Simulation summary

compound	symmetry	system	theory	bulk modulus [GPa]	measured
SiBiSe3	R-3	-	PET-OMAD-S+D3(BJ) (machine-learned potential)	40	-
ZnAl2Mg2S6	C2/m, no. 12	-	PET-OMat-S (machine-learned potential)	62	-
Na2RbCsSeS	Amm2, no. 38	-	PET-MAD-S 1.6 (machine-learned potential)	22	-
In2Pt12ZrHf	I4/mmm, no. 139	-	MACE-MPA-0 (machine-learned potential)	212	-
AgZrGe2	P4/nmm, no. 129	-	HSE06	116	-
Mg4Au3Pb	R-3m	-	r2SCAN	70	-
C5H5NSe3	P-1	-	rVV10	14	-
SnMn16Ge	C2/m, no. 12	-	PBEsol	258	-
Sn5RuSc	P4/mmm, no. 123	-	PBEsol	84	-
AlRhSr2	R3m, no. 160	-	r2SCAN	28	-
Pb3InPd2	Fmm2, no. 42	-	HSE06	74	-
SnMgKRbTe4	P422, no. 89	-	MACE-MPA-0 (machine-learned potential)	14	-
Cu4Co	P42/m, no. 84	-	EAM (force field)	132	-
Sc2Al3InN6	P1	-	PET-OMAD-S (machine-learned potential)	164	-
TiZnCu	P6/mmm	-	PET-OMAD-S (machine-learned potential)	122	-
Co3Ru4	I4/mmm, no. 139	-	PET-OMat-S (machine-learned potential)	220	-
RhIrTa6	Pm-3, no. 200	-	MACE-MPA-0 (machine-learned potential)	302	-
Ru4Ni5	I4/mmm	on the lattice of Fe4Ni5	PBEsol	413	-
AlNa2F5	Immm, no. 71	at the lattice parameters of Ag2AlF5	PET-MAD-S 1.6 (machine-learned potential)	38	-
distorted-rutile niobium dioxide	I41/a, no. 88	-	HSE06	243	bulk modulus 235.8 GPa (tetragonal, 298 K, adiabatic, Hill average from single-crystal constants, ultrasonic pulse)
AuCu3-type Al3Pu	-	-	LDA	91	-
ScCaS2	R-3m, no. 166	-	HSE12s	84	-
HgCu5	P-62m	-	PET-MAD-S 1.6 (machine-learned potential)	117	-
SnAg2SbTe4	P2/m, no. 10	-	PET-OMat-S (machine-learned potential)	48	-